With HSE03, we obtain for In3AsSb2 [Imm2] (remark: doubtful: the step to a band edge, which was taken from another method's bands, may not hold here) a calculated VBM–CBM gap of 0.00 eV.
With DFT (LDA), we obtain for the (1 0 1) face of Cu2Al3 [I4/mmm] (d_slab = 8.2 Å) a WF of 4.54 eV.
With DFT-r2SCAN, we obtain for the (0001) face of HfNi3 [P6_3/mmc] (d_slab = 10.7 Å) (remark: doubtful) a D(E) averaged from about 0.2 eV below to about 0.2 eV above EF of 0.471 states/eV per atom.
Calculations on Na4Li2MnCl8 [I4/mmm] with RPBE (remark: doubtful: it includes the strain energy of another functional's geometry) yield an enthalpy of mixing ΔH_mix from the Fm-3m end members Na6MnCl8 and Li6MnCl8 of 21.82 meV per atom.